Simulation summary

r2SCAN+rVV10//rev-vdW-DF2 predicts that the reaction Rh(CH2CHCH2)(CH2CHCH)* → Rh(CH2CHCH2)* + CH2CHCH* on Rh(111) (remark: the same calculation in rev-vdW-DF2 missed its lab check; the saddle has no imaginary mode on a rigid slab; the slab's lower magnetic state isn't used) has an Ea from the adsorbed reactant of 0.46 eV. transition-state theory on HSE06-D3(BJ)//r2SCAN+rVV10 with a ωB97M-V cluster correction gives the etch step (*O)Si(OH)3 + H2O(g) → *OH + Si(OH)4(g) (H2O breaking the last Si-O back bond; once the site has reacted with 2 H2O) on amorphous SiO2 with 4.1 OH per nm² (at the Si that starts bonded to O at 1.62, O at 1.63, O at 1.63 and O at 1.63 Å, whose 1.63 Å bond breaks, 1.45 nm² cell) (remark: r2SCAN+rVV10 missed its lab check on barriers; a higher saddle may lie on the way; one patch of a glass that a learned potential made; one site of one small amorphous model; the surface is metastable, as it has a lower form) a log₁₀ of the barrier-crossing rate (s⁻¹ per free site) from the gas phase at 25 °C and 1 Torr of -16.4, a log₁₀ of the barrier-crossing rate (s⁻¹ per free site) from the gas phase at 250 °C and 1 Torr of -8.8, a log₁₀ of the barrier-crossing rate (s⁻¹ per free site) from the gas phase at 600 °C and 1 Torr of -4.6, a log10 of the forward rate constant (s⁻¹) at 25 °C, starting from the adsorbed reactant of -15.5, a log10 of the forward rate constant (s⁻¹) at 250 °C, starting from the adsorbed reactant of -3.8 and a log10 of the forward rate constant (s⁻¹) at 600 °C, starting from the adsorbed reactant of 2.4.